We ran optB88-vdW//r²SCAN+rVV10 on (1,3-cyclohexadiene)(p-cymene)ruthenium adsorbed on a full inhibitor layer of bis(dimethylamino)dimethylsilane (bound by SiMe2(NMe2)2 + H* → SiC4H12N* + C2H7N; 2.1 per nm²), less one molecule per cell, on amorphous SiO2 surface bearing 4.1 OH groups per nm² (1.45 nm² periodic slab model) (remark: not checked against measurements; one patch of a glass that a learned potential made; the reference layer relaxed to a lower form; the slab has a lower form) and found that its molecular adsorption energy (negative if bound) is -1.30 eV.

When boron in-diffusion at Mo(110) (from the most stable adsorbed state of B to its most stable absorbed state at depth ≤ 2.15 Å, at 1.8 atoms/nm²) is calculated with r²SCAN+rVV10 on rescaled rev-vdW-DF2 geometries (remark: not checked against measurements), the overall barrier (without zero-point energy) is 1.24 eV.

We ran DFT (r2SCAN) on an O atom (bonded to 1 In and 3 Zn; 3.70 Å from the defect) at an O vacancy (charge +2; the missing O was bonded to 1 In and 3 Zn; nearest metals In at 1.6 Å, Zn at 2.5 Å, Zn at 2.5 Å, Zn at 2.7 Å and Ga at 3.0 Å) in a-InGaZnO (In:Ga:Zn = 1:1:4) (remark: such values missed their lab check; a learned potential made the glass; the sign means little, as η is near 1) and found that its quadrupole coupling C_Q of ¹⁷O is -1.27 MHz and its field-gradient asymmetry η is 0.99.

When the reaction [C5H7O2]* + CoCp2 → C5H5* + [C5H7O2]Co(C5H5)* (CoCp2 = bis(cyclopentadienyl)cobalt) at a full inhibitor layer of acetylacetone (enol) (bound by Hacac → C5H7O2* + ½ H2; 2.7 per nm²) on bare Co(0001) (1.47 nm² cell, gas at 10 Pa) is calculated with transition-state theory on r²SCAN+rVV10 (remark: not checked against measurements; a structure isn't fully relaxed; from a constrained structure, not a true saddle; with estimated vibrations), the log10 of the prefactor of the reaction from the adsorbed state in s⁻¹ (250 °C) is 11.2 and the log10 of the rate constant of the reaction from the adsorbed state in s⁻¹ (250 °C) is -19.0.

We ran r²SCAN+rVV10 on tetragonal (P42/nmc) HfO2 co-doped with Gd on 12.5% and Si on 6.25% of the cation sites, with compensating vacancies on 3.12% of the O sites (zero stress, one Hf26Gd4Si2O62 special quasirandom structure (SQS)) (remark: this method missed its lab check; the tetragonal cell is distorted, and is tetragonal only on average) and found that its mean static permittivity (at fixed strain) is 24.7, its lowest principal static permittivity (at fixed strain) is 20.8, its middle principal static permittivity (at fixed strain) is 25.5 and its highest principal static permittivity (at fixed strain) is 27.8.

When Zn at the Σ17 (410)[001] symmetric tilt grain boundary in fcc Cu (1.26 solute atoms/nm²) is calculated with RPBE (remark: the same calculation in r2SCAN missed its lab check), the segregation energy from its most stable site in bulk Cu (negative if bound) (most stable site) is -0.18 eV.

We ran HSE06 on r²SCAN+rVV10 geometries on a slab model of the monoclinic HfO2 (010) surface (P21/c, free-standing, 6 cation layers) (adsorbate density 2 HCl/26 Å² on each face) (remark: not checked against measurements; sensitive to the arrangement of H; the k-mesh can miss a band edge) and found that its ionisation energy (mean of both faces) is 8.48 eV, its electron affinity (mean of both faces) is 3.50 eV and its theoretical band gap (counting any surface states) is 4.98 eV.

We ran DFT (r2SCAN) on polar orthorhombic (Pca21) Hf0.5Zr0.5O2 with Al on 6.25% of the cation sites and Ta on 6.25% of the cation sites (stress-free, one quasi-random Hf14Zr14Al2Ta2O64 cell, single domain, axis 1 the long one and 3 along the polarization as counted from fluorite) (remark: not checked against measurements) and found that its elastic constant C11 is 298 GPa, its elastic constant C22 is 389 GPa, its elastic constant C33 is 390 GPa, its elastic constant C23 is 128 GPa, its elastic constant C13 is 81 GPa and its elastic constant C12 is 113 GPa.

When Hf3Si2 [P4/mbm, no. 127] (crystal structure from r2SCAN) is calculated with DFT (r2SCAN), the product ρλ of resistivity and mean free path (constant mean free path, along a) is 17.0 ×10⁻¹⁶ Ω m², the product ρλ of resistivity and mean free path (constant mean free path, along c) is 11.6 ×10⁻¹⁶ Ω m² and the product ρλ of resistivity and mean free path (constant mean free path, from the conductivity's mean over directions) is 14.7 ×10⁻¹⁶ Ω m².

We ran DFT (r2SCAN) on substitutional Pt on the Ti site in amorphous TiN (averaged over the different sites) (remark: not checked against measurements; a learned potential made the glass; sites were chosen for an easy hop of the host's atom) and found that its barrier to hop into a neighbouring Ti vacancy is 0.54 eV.

We ran harmonic transition-state theory on optB88-vdW//rev-vdW-DF2 on the elementary step NH2NH* + * → NH2N* + H* on Ru(10-15) (remark: the same calculation in rev-vdW-DF2 missed its lab check on barriers) and found that its log10 of the forward rate constant in s⁻¹ (200 °C) is 3.6, its log10 of the forward rate constant in s⁻¹ (300 °C) is 5.6, its log10 of the forward rate constant in s⁻¹ (400 °C) is 7.0 and its log10 of the backward rate constant in s⁻¹ (300 °C, per site at unit coverages) is 2.8.

We ran HSE06 ΔSCF on r²SCAN+rVV10 geometries on a surface Al atom (bonded to 3 O, and to Cl of the adsorbate; 0.5 Å above the adsorbate-free surface's top heavy atom) beside reacted SiMeCl3 (split into CH3Cl2Si (on Al and O) and Cl (on Al)) on bare (0001) surface of α-Al2O3 (at a coverage of 0.73/nm²) (remark: its lab check passed, but had no case like this; other products may be lower) and found that its core-level Al 2p3/2 binding-energy shift (relative to the substrate's own line) is -0.76 eV.

We ran ωB97M-V//ωB97X-D3(BJ) on the reactant complex of the gas-phase ligand exchange Ir(acac)(CO)2 + Al(C2H5)3 → Ir(C2H5)(CO)2 + Al(C2H5)2(acac) (singlet; acac: acetylacetonate) (remark: not checked against measurements) and found that its enthalpy at 298 K relative to the separated reactants is -60.4 kJ/mol.

We ran HSE06 on r²SCAN geometries on an O atom (bonded to 2 In and 2 Zn; 3.73 Å from the defect) at interstitial H (charge +1; as a hydroxyl; nearest metals Zn at 2.4 Å, Zn at 2.4 Å, Zn at 2.4 Å, In at 2.5 Å and In at 2.7 Å) in amorphous oxide of In and Zn in the atomic ratio 1:3 (remark: such values missed their lab check; a learned potential made the glass) and found that its quadrupole coupling C_Q of ¹⁷O is 1.22 MHz.

We ran PBE0-D3(BJ)//ωB97X-D3(BJ) on the gas-phase dissociative ionization e⁻ + ZnMe(vinyl) → ZnMe + C2H3⁺ + 2 e⁻ (remark: not checked against measurements) and found that its thermochemical threshold energy at 0 K is 12.04 eV.

We ran r²SCAN+rVV10 on planar-constrained hexagonal h-ZnO with 16.7% of the cations replaced by Mg (pinned to the wurtzite polymorph's (0001) surface mesh, biaxial in-plane strain of -1%, cation disorder from a single Zn40Mg8O48 SQS) (remark: not checked against measurements) and found that its energy relative to the wurtzite film is 280.1 meV per formula unit.

When the point defect Ag_{C} in cubic diamond (C) (neutral charge state, spin magnetic moment 3 μB) is calculated with hybrid DFT (HSE06) (remark: from a small supercell, whose images affect the defect strongly), the on-site force constant of Ag (in any direction) is 36.9 eV/Å².

We ran hybrid DFT (HSE06) on the point defect P_{i} in β-MoSi2 [P6222, no. 180] and found that its distance from the P atom to its nearest neighbour, Si (charge -1) is 2.10 Å.

We ran DFT (r2SCAN) on an O atom (bonded to 1 In and 2 Zn at 1.91 to 2.05 Å) in low-density amorphous InGaZnO4 (5.53 g/cm³) (undefected host, quenched structure no. 3) (remark: such values missed their lab check; a learned potential made the glass) and found that its quadrupole coupling C_Q of ¹⁷O is 5.05 MHz and its field-gradient asymmetry η is 0.74.

When gaseous Hf(SH) (name: (sulfanyl)hafnium) is calculated with ωB97M-V//ωB97X-D3(BJ), the Hf 6s share of the extra electron's orbital in the rearranged anion is 49 %, the Hf 5d share of the extra electron's orbital in the rearranged anion is 31 %, the H 1s share of the extra electron's orbital in the rearranged anion is 4 %, the share of the extra electron's orbital in the rearranged anion that lies outside the free atoms' occupied shells is 11 % and the root-mean-square radius of the extra electron's orbital in the rearranged anion is 2.0 Å.

We ran r²SCAN with HSE06 band edges on the point defect Cr_{i} in rutile O2Ti [P42/mnm, no. 136] (remark: a lower state may be missing; less sure for a partly filled d or f shell; an unsure finite-size correction; the host's gap is unsure) and found that its transition level above valence band (+6/+4) is 0.98 eV and its transition level below conduction band (+6/+4) is 2.40 eV.

We ran DFT (r2SCAN) on Ta [Im-3m, no. 229] (sheared along [1-10] on (110), cell otherwise free to relax) (remark: not checked against measurements; the functionals may not fail in the same way) and found that its engineering shear strain at the peak stress is 10.5 %.

When the aqueous equilibrium [Cu(H2O)6]²⁺ + NO3⁻ ⇌ [Cu(NO3)(H2O)5]⁺ + H2O (ligand, in any protonation state: nitrate) is calculated with PBE0-D3(BJ)/SMD//B3LYP-D4 with no outer waters (remark: the same calculation in ωB97M-V/SMD missed its lab check; the method's mean absolute error on like measurements is 8.8 log units), the log10 of the binding constant at 25 °C is 2.2.

When the gas-phase reaction Hf(CH3O)(MeCp)2(CH3) + cyclo[CH2SiH2CH2SiH2] → Hf(CH2SiH2CH2SiH2CH3)(CH3O)(MeCp)2 (second reactant: a molecular model of a carbosilane ring of two Si; surface modeled: a low-k organosilicate) is calculated with ωB97X-D3(BJ), the Hf-C distance (broken bond, in the product) is 6.09 Å, the Hf-C Mayer bond order (broken bond, in the product) is 0.00, the Hf-C distance (new bond in the product) is 2.27 Å, the Hf-C Mayer bond order (new bond in the product) is 0.93, the Si-C distance (new bond in the product) is 1.87 Å and the Si-C Mayer bond order (new bond in the product) is 1.11.

When the aqueous cleavage of the Si-O bond of SiF3-OSi(OH)2F (a cluster model of SiO2) by water (helped by H3PO4) (3 further explicit waters, etchant at 1 mol/L, associative path) is calculated with ωB97M-V/SMD//B3LYP-D4 (remark: this method missed its lab check; no saddle was found, so a constrained structure stands in for it), the electronic energy of the first transition state relative to the separated reactants (Si-O forms) is -30.2 kJ/mol.

We ran LAK ΔSCF on r²SCAN geometries on an O atom (of a hydroxyl; neighbours Zn at 1.98 Å (which has 4 O), Zn at 2.12 Å (4 O), In at 2.57 Å (6 O); H at 0.973 Å; 0.97 Å from the defect) at interstitial H (charge -1; as a hydroxyl; nearest metals Zn at 2.5 Å, Zn at 2.5 Å, Zn at 2.7 Å, In at 2.9 Å and Zn at 3.1 Å) in amorphous oxide of In and Zn in the atomic ratio 1:2 (remark: a learned potential made the glass; it may ionize in a larger cell; metals trap two of the electrons, and in HSE06 such forms are almost never as stable as charge +1; includes a lasting rearrangement of the glass; without the cell's charged background, about 0.2 eV higher per unit of positive charge) and found that its core-level O 1s binding-energy shift (relative to its element's mean in the defect-free film) is 1.87 eV.

We ran DFT (r2SCAN) on an O vacancy holding one H in amorphous In-Ga-Zn oxide (In:Ga:Zn = 2:3:1) (charge +1, with H bonded to Zn at 1.65 Å, Zn at 1.68 Å, and 2.54 Å from the nearest O) (remark: a learned potential made the glass; this method's wavenumbers just missed their lab check) and found that its highest harmonic wavenumber of H is 1491 cm-1 and its Bader charge of H is -0.45 e.

We ran B3LYP-D4/C-PCM with no outer waters on [Ag(S2O3)(H2O)]⁻ dissolved in water (linear, singlet, ligand bound by 1 S; ligand, in any protonation state: thiosulfate) and found that its highest harmonic wavenumber is 3817 cm-1.

We ran optB88-vdW//rev-vdW-DF2 on the reaction Ti(C6H6)2* → Ti(cyclo[CCHCHCHCHCH])(C6H6)* + H* on Al-terminated γ-TiAl(110) (remark: the same calculation in rev-vdW-DF2 missed its lab check; the barrier may be too low, as DFT didn't follow the whole path) and found that its activation barrier from the adsorbed reactant is 0.73 eV and its energy of the transition state relative to the gas-phase reactant is -0.10 eV.

When the aqueous oxidation of the Si-As bond of SiH2(OH)-AsH2 (a cluster model of arsenic-doped silicon) by peracetic acid (3 more waters included explicitly, 1 mol dm⁻³ etchant, oxidation proceeds stepwise) is calculated with PBE0-D3(BJ)/SMD//B3LYP-D4 (remark: this method missed its lab check), the Gibbs energy of the product complex relative to the separated reactants (25 °C) is -360.8 kJ/mol.

We ran DFT (r2SCAN) on cleavage through a sheet of interstitial F in the (111) plane of Si [Fd-3m] (1.95 F per nm² or 1 per 4 primitive cells of the plane, neutral cell, cut between atomic planes 2.36 Å apart) and found that its rigid separation energy (at a rigid opening of 0.25 Å) is 0.227 J/m², its rigid separation energy (at a rigid opening of 0.45 Å) is 0.558 J/m², its rigid separation energy (at a rigid opening of 0.65 Å) is 0.890 J/m², its rigid separation energy (at a rigid opening of 0.9 Å) is 1.277 J/m², its rigid separation energy (at a rigid opening of 1.4 Å) is 1.912 J/m² and its rigid separation energy (at a rigid opening of 2.2 Å) is 2.323 J/m².

We ran DFT (r2SCAN) on the nitrogen dangling bond (two silicon neighbors) with added hydrogen close to the interface between Si3N4 and (001) silicon (at a depth of 3.4 Å in amorphous Si3N4 from interface 1) (remark: one site in one model; a lower structure may be missing; not checked against measurements) and found that its passivation reaction energy (negative if exothermic) exchanging atoms with H2 molecules (Fermi level at mid-gap of Si) is -1.21 eV.